Computed values

1. θ-Al2Cu in I4/mcm, #140, 1.5 GPa: DFT (LDA) N(E) within ~0.2 eV of EF 0.327 states/eV per atom
2. NaLi3I4 in Pm-3m, #221: DFT-PBE average high-frequency dielectric constant 3.857, n∞ (orientational average) 1.964, birefringence Δn (ne − no) 0.000
3. Re3Ga in Pm-3n: DFT-r2SCAN formation energy from the elements 0.23 eV/atom
4. GeSiC2 in R3m, #160, under biaxial strain of +2% in the (0001) plane: DFT-PBEsol strain energy 13.27 meV per atom, average in-plane stress (tensile positive) 9.027 GPa
5. rock-salt NaBr: DFT (LDA) Hill shear modulus 14.18 GPa, Hill Young's modulus EH 36.12 GPa, elastic constant C11 57.67 GPa, elastic constant C12 11.02 GPa, elastic constant C44 10.04 GPa, ν (Hill average) 0.274; vs expt.: shear modulus = 11.6 GPa, Young's modulus = 29 GPa, C11 = 40.12 GPa (NaCl structure, single crystal, 298 K, adiabatic, ultrasonic), C12 = 10.01 GPa (cubic, single crystal, 300 K), C44 = 9.7 GPa (rock-salt, single crystal, 293 K), Poisson's ratio = 0.26
6. AlBN2 in R3m, #160, under biaxial strain of +1.6% in the (0001) plane: DFT-PBEsol B0 228 GPa
7. half-Heusler ScAuSn in F-43m: DFT-PBEsol (remark: without LO-TO splitting) top zone-centre optical mode 208 1/cm
8. ScYGaN3 in P3m1, #156, keeping the ScInGaN3 lattice: DFT-PBE calculated minimum direct energy gap 1.686 eV